Computed values

a complex of added chlorine and a trivalent silicon center (back-bonded to three O) near the interface in SiO₂-covered polar-face 4H-SiC (4.6 Å into the amorphous SiO2 from interface 1, the Si face, (0001), of 4H-SiC against SiO2) was studied in r2SCAN (remark: one site in one model; the site was built around H, so may be tight; a lower structure may be missing; not checked against measurements), where its energy change on passivation with the atomic chemical potential set by Cl₂ molecules and the Fermi level at the center of the 4H-SiC bandgap (negative if energy is released) equals -3.29 eV and its passivation reaction energy (negative if exothermic) from HCl, releasing 1/2 H2 (Fermi level at mid-gap of 4H-SiC) equals -2.32 eV.
near-interfacial V_O defect with one Cl atom added, a-HfO₂ on a-In₂O₃ (6.5 Å into the amorphous In2O3 from interface 1) was studied in HSE06 (remark: one site in one model; a lower structure may be missing; not checked against measurements), where its passivation energy with respect to molecular Cl₂ for E_F at midgap of amorphous In₂O₃ (exothermic < 0) equals -1.03 eV and its passivation reaction energy at the midgap Fermi level of amorphous In₂O₃, HCl consumed and 1/2 H₂ formed (negative if exothermic) equals -0.05 eV.
Within HISS, an O vacancy with added Cl near the interface of amorphous Al2O3 on amorphous InGaZnO4 (5.1 Å into the amorphous Al2O3 from interface 1) (remark: one site in one model; a nearby site is lower; a lower state of another sort isn't counted; a lower structure may be missing; not checked against measurements) is found to have a passivation energy with respect to molecular Cl₂ for E_F at midgap of amorphous InGaZnO₄ (exothermic < 0) of -0.48 eV and a passivation reaction energy at the midgap Fermi level of amorphous InGaZnO₄, HCl consumed and 1/2 H₂ formed (negative if exothermic) of 0.54 eV.
model 2 of the a-SiO₂/a-InGaZnO₄ interface with a nearby O vacancy and added Cl (1.2 Å into the amorphous InGaZnO4 from interface 1) was studied in r2SCAN (remark: one site in one model; the defect moves or rebonds away from this site; a nearby site is lower; a lower structure may be missing; not checked against measurements), where its passivation energy with respect to molecular Cl₂ for E_F at midgap of amorphous InGaZnO₄ (exothermic < 0) equals -1.93 eV and its passivation reaction energy at the midgap Fermi level of amorphous InGaZnO₄, HCl consumed and 1/2 H₂ formed (negative if exothermic) equals -0.96 eV.